Formula; Space group; Method; Result
Zn3I2Cl4; P-4m2, No. 115; r2SCAN+rVV10 shifted to the HSE06 gap; "refractive index perpendicular to the c axis at 589 nm 1.97; refractive index along the c axis at 589 nm 1.98"
C16H15ClN2O2S; P-1; r2SCAN+rVV10; "conduction-band effective mass at 21° from [011] 9.1 mₑ; conduction-band effective mass at 9° from [01−1] 14 mₑ"
Ag3Ni3TeO8; C2/m, No. 12; r2SCAN+U; "Te 5p PDOS per atom integrated over occupied states 1.2; centre of gravity of the occupied Te 5p states with respect to the Fermi energy -6.78 eV; O 2p PDOS per atom integrated over occupied states 5.1; centre of gravity of the occupied O 2p states with respect to the Fermi energy -3.89 eV"
Ca2Mg2NiAs3; P63/mmc; r2SCAN meta-GGA; "⟨q_Bader⟩(Ca) 1.45 e; ⟨q_Bader⟩(Mg) 1.59 e; ⟨q_Bader⟩(Ni) -0.24 e; ⟨q_Bader⟩(As) -1.95 e"